First-principles data

triclinic O7 Y2 Zr2 (space group P1) was studied in diffusion Monte Carlo on cohesion (with LDA's fixed nodes), where its cohesive energy E_coh from diffusion quantum Monte Carlo equals 7.47 eV/atom.
hexagonal Ba1 H6 Mn1 Ru1 (space group P63mc) was studied in HSE06, where its mean altermagnetic spin-splitting energy calculated with the HSE06 hybrid functional equals 0.004 eV.
Cs2ErInBr6 (space group I4/m) was studied in r2SCAN+rVV10 (remark: 4f levels left out), where its theoretical band gap equals 3.0 eV.
Within r2SCAN, tetragonal Fe2 Hf1 Pd5 (space group I4/mmm) (remark: the crystal is unstable) is found to have a negative of the reaction energy (−ΔEr) with solid S of 1.62 eV per S atom.